formula & space group & system & theory & remark & result \\
\hline
amorphous indium gallium zinc oxide with an atomic ratio of In:Ga:Zn = 1:4:1 & - & O atom (bonded to 1 In, 2 Ga and 1 Zn at 1.85 to 2.21 Å), defect-free, melt-quenched sample 5 & DFT (r2SCAN) & such values missed their lab check; a learned potential made the glass & C_Q(¹⁷O) 2.67 MHz; asymmetry η$_{Q}$ of the quadrupole coupling tensor 0.29 \\
m-hafnium oxide & - & F substituting for O paired with Nb substituting for Hf ($\mathrm{F_{O}}$–$\mathrm{Nb_{Hf}}$), charge +1, spin 1/2, on the O site with 3 Hf at a mean 2.08 Å, about C1 symmetry, nucleus: Hf with 7 O at 2.04 to 2.25 Å, 3.56 Å from the atom with the most spin & DD-PBE0 on HSE06 geometries & hardly checked against measurements for such a metal; the isotropic part lacks core polarization & A$_{iso}$(¹⁷⁷Hf) 8.44 MHz; ¹⁷⁷Hf dipolar HFC A$_{dip}$ (A∥ = A$_{iso}$ + 2A_dip) 0.44 MHz \\
diffusion of the pair of substitutional As and a vacancy on Si sites along the Σ5 (310)[001] symmetric tilt grain boundary in fluorite CoSi2 & - & - & DFT (r2SCAN) & not checked against measurements & defect segregation energy, E$_{seg}$, from the CoSi$_{2}$ bulk to the boundary (negative for attraction) -1.76 eV \\
an extra Ag atom in organosilicate glass (SiCOH) with one methyl group to each Si & - & charge +1, mean over cells & DFT (r2SCAN) & the glass is a bond-switching model & Bader charge of Ag in the initial state of the migration 0.71 e; total magnetisation at the starting point of the migration path 0.0 μ_B; nearest-neighbour distance of Ag in the initial state of migration 2.26 Å; strain energy of the glass in the initial state of migration 0.41 eV \\
amorphous InGaZnO$_{4}$ with 6.9 OH/nm² & - & reaction O-BCl2* + H2O → O-BCl(OH)* + HCl (co-reactant's ligand exchange; following O-H* + BCl3 → O-BCl2* + HCl; the grafted B is bonded to one O and one OH of the surface), 1.16 nm² surface cell & RPBE//r²SCAN+rVV10 & r2SCAN+rVV10 missed its lab check on barriers; one patch of a glass that a learned potential made; the barrier may be largely the molecule's release from another site; the saddle covers only part of the step; the saddle may be that of another motion; the starting surface has a lower form & ΔE‡ (largest minimum-to-saddle-point energy rise) 0.56 eV; relative energy of the transition state (zero = separated reactants) 0.21 eV \\
sapphire (alumina) & - & Mo substituting for Al ($\mathrm{Mo_{Al}}$), charge +2, spin 1/2, about C1 symmetry, nucleus: Al with 6 O at 1.83 to 2.00 Å, 3.58 Å from the atom with the most spin & hybrid DFT (HSE06) & - & quadrupole coupling constant C$_{Q}$(²⁷Al) 3.22 MHz; asymmetry of the EFG tensor 0.28; Voronoi spin population of the atom 0.005 electrons; s-orbital spin population in the atom's PAW sphere 0.001 electrons; spin-up minus spin-down p occupation in the atom's PAW sphere 0.002 electrons; d-projected spin magnetization within the atom's PAW sphere 0.001 electrons \\
amorphous In-Ga oxide (In:Ga = 1:5) & - & O atom (bonded to 3 Ga at 1.85 to 1.87 Å) (the lower in coupling of 2 such), defect-free, quenched sample 3 & DFT (r2SCAN) & such values missed their lab check; a learned potential made the glass & C_Q(¹⁷O) -3.75 MHz; asymmetry η$_{Q}$ of the quadrupole coupling tensor 0.84 \\
the aqueous cleavage of the Si-B bond of SiH2(OH)-BH3⁻ (a cluster model of boron-doped silicon) by OH⁻ with N(CH3)4⁺ & - & 3 further explicit waters, etchant at 1 mol/L, its parts already together, direct path with no adduct & ωB97M-V/C-PCM//B3LYP-D4 & this method missed its lab check & effective activation Gibbs energy at 25 °C (maximum rise above the lowest preceding minimum, reactants included) 147.2 kJ/mol; base-10 logarithm of the per-bond Eyring rate in s⁻¹ at 25 °C and a pre-associated etchant concentration of 1 mol L⁻¹ -13.0 \\
cubic trimolybdenum silicide (Mo$_{3}$Si) & Pm-3n & vacancy-mediated Ir diffusion, occupying the Mo lattice site, associated with a missing Mo atom & RPBE on r²SCAN geometries & not checked against measurements; an upper bound; activation energies built on it missed their lab check & E$_{m}$ along [010] 2.74 eV; upper bound on the barrier to 3D long-range migration, E$_{m}$ 2.81 eV; highest transition-state energy among the impurity hops, referenced to the ground-state impurity–vacancy complex 1.90 eV \\
hydroxylated wurtzite ZnO(0001), with 5.6 bridging OH per nm² & - & etch step *Zn + *OH + HF(g) + NH3(g) → *Zn-F + H2O(g) + NH3(g) (HF turning OH into H2O, with NH3 as the proton's relay), 1.08 nm² cell & HSE06-D3(BJ)//r²SCAN+rVV10 & not checked against measurements; a higher saddle may lie on the way; a lower path may exist; the polar slab has an unscreened field; the saddle covers only a later part of the step; the saddle covers only part of the step & reverse barrier height measured from the adsorbed product state 0.31 eV \\
SiO2 on the polar faces of 4H-SiC & - & C atom (bonded to 1 H at 1.08 Å and 3 Si at 1.85 to 1.86 Å; bonded to the added H; 3.9 Å into the 4H-SiC from the interface at the Si face (0001) of 4H-SiC) at a Si vacancy with added 3 H (charge -1; 3.4 Å into the 4H-SiC from the interface at the Si face (0001) of 4H-SiC) in a stack & hybrid DFT (HSE06) & one small model of the interface & C IAO charge (ground state) -1.00 e \\
orthorhombic zirconium disilicide (ZrSi$_{2}$) & Cmcm & vacancy-mediated Ge diffusion, substitutional on the Si site, bound to V_Si, lattice parameters c < a < b & optB86b-vdW on r²SCAN geometries & not checked against measurements; activation energies built on it missed their lab check & activation energy for migration within the (010) plane 1.12 eV; upper bound on the barrier to 3D long-range migration, E$_{m}$ 1.81 eV; highest transition-state energy among the impurity hops, referenced to the ground-state impurity–vacancy complex 0.91 eV \\
reaction Al(CH3)(Cp)* → Al(Cp)* + CH3* on Al/Cu-terminated θ-CuAl2(101) & - & - & optB88-vdW//rev-vdW-DF2 & the same calculation in rev-vdW-DF2 missed its lab check & E$_{TS}$ − E$_{IS}$, with the adsorbed reactant as initial state 0.60 eV \\
amorphous In-Ga-Zn oxide (In:Ga:Zn = 2:1:2) & - & O atom (bonded to 2 In, 1 Ga and 1 Zn at 1.92 to 2.22 Å), defect-free, quenched sample 7 & DFT (r2SCAN) & such values missed their lab check; a learned potential made the glass & C_Q(¹⁷O) -2.44 MHz; asymmetry η$_{Q}$ of the quadrupole coupling tensor 0.56 \\
wurtzite gallium nitride & - & B substituting for Ga paired with Be substituting for Ga ($\mathrm{B_{Ga}}$–$\mathrm{Be_{Ga}}$), charge 0, Cs symmetry, local vibrational mode: the highest of 11, shared by the defect's Be and B & HSE06 at r²SCAN's lattice & - & harmonic vibrational wavenumber 821 cm^-1 \\
monoclinic zirconia & P2$_{1}$/c & C substituting for O paired with C substituting for O ($\mathrm{C_{O}}$–$\mathrm{C_{O}}$), charge +1, spin 1/2, on the O site with 3 Zr at a mean 2.09 Å and the O site with 3 Zr at a mean 2.09 Å, about C1 symmetry, nucleus: Zr with 5 O at 2.09 to 2.20 Å and 2 C at 2.24 to 2.33 Å, 2.33 Å from the atom with the most spin & DD-PBE0 on HSE06 geometries & - & Voronoi spin population of the atom 0.192 electrons \\